Computed values

formula & space group & system & method & longitudinal sound velocity v$_l$ (polycrystalline) [km s⁻¹] & v$_t$ (polycrystal) [km s⁻¹] & θ$_D$ from elastic constants [K] & measured \\
\hline
monoclinic SnSi$_5$Ge$_6$ & No. 5 & - & GFN1-xTB (tight binding) & 5.534 & 2.989 & 345.6 & - \\
cubic germanium(II) sulfide & No. 225 & - & PBE+SOC & 5.468 & 3.345 & 404.7 & - \\
cubic SrTiO3 & Pm-3m & started as Pm-3m & rigid-ion Morse (force field) & 7.676 & 4.368 & 630.2 & longitudinal speed of sound 8.029 km/s (perovskite, cubic, 298 K, Hill average of single-crystal constants, ultrasonic pulse), transverse speed of sound 4.78 km/s (perovskite structure, polycrystal), Debye temperature 433 K (oxygen-deficient, n-type) \\
cubic Mg$_4$SnSiO$_8$ & No. 216 & - & MACE-MPA-0 (machine-learned potential) & 8.061 & 4.445 & 667.0 & - \\
galena (lead monosulfide) & - & - & SevenNet-0 (machine-learned potential) & 3.304 & 1.764 & 195.2 & longitudinal speed of sound 3450 m/s (300 K, ultrasonic pulse-echo), transverse speed of sound 1.91 km/s (NaCl type), Debye temperature 229 K (from elastic constants) \\
InGaSb2 & F-43m & - & SevenNet-0 (machine-learned potential) & 3.157 & 1.549 & 161.0 & - \\
NiSi2 & Fm-3m & - & PET-OMat-S (machine-learned potential) & 6.373 & 2.868 & 406.1 & - \\
orthorhombic Al$_3$PAs$_2$ & No. 44 & - & DFT-LDA & 6.423 & 3.653 & 434.7 & - \\
cubic perovskite strontium zirconium trioxide & - & - & CHGNet 0.3.0 (machine-learned potential) & 6.756 & 3.505 & 475.8 & - \\
gallium(III) antimonide & - & - & DFT (PBE) & 3.944 & 2.308 & 245.2 & longitudinal speed of sound 4.26 km/s (298 K), transverse speed of sound 2.52 km/s, Debye temperature 266 K (zincblende, 300 K) \\
PtPdSi & F-43m & - & SevenNet-0 (machine-learned potential) & 4.490 & 1.869 & 251.1 & - \\
rock-salt SnTe & Fm-3m & - & DFT-LDA & 3.774 & 2.197 & 231.8 & longitudinal speed of sound 3250 m/s, or 3.25 km/s (ultrasonic pulse echo), transverse speed of sound 1750 m/s (ultrasonic pulse echo), Debye temperature 130 K (calorimetric, thermodynamic Debye temperature) \\
copper & - & - & PET-MAD-S 1.6 (machine-learned potential) & 4.554 & 2.193 & 325.5 & longitudinal speed of sound 4600 m/s (293 K), transverse speed of sound 2.26 km/s (293 K, isotropic solid), Debye temperature 345 K (0 K, from elastic constants) \\
cubic Sc$_3$Tl & No. 221 & - & SevenNet-l3i5 (machine-learned potential) & 3.983 & 1.792 & 211.2 & - \\
rhombohedral zinc monoxide & No. 166 & keeping the NiO lattice & CHGNet 0.3.0 (machine-learned potential) & 7.130 & 3.419 & 541.8 & unstrained ZnO (P63mc): transverse speed of sound 2.73 km/s (303 K); unstrained ZnO (hexagonal, point group 6mm, P63mc): longitudinal speed of sound 6400 m/s (single crystal, extensional mode); unstrained ZnO (wurtzite, P63mc): Debye temperature 416 K (calorimetric, low-temperature limit) \\
cubic rubidium hexachloroplumbate(IV) & No. 225 & - & SevenNet-0 (machine-learned potential) & 1.845 & 0.885 & 92.70 & - \\